At the RPA@r2SCAN level, Ti2Ru2CoCuAl2 (P-4m2) (P-4m2 order with 67% unlike pairs) shows an energy relative to the P-4m2 order with 100% unlike pairs of -31.89 meV/atom.

At the HSE06 level, Mg2HfZrRh2Ga2 (Fmm2) (remark: doubtful: it includes the strain energy of another functional's geometry) shows an energy relative to the P-4m2 order with 100% unlike pairs of 24.74 meV/atom.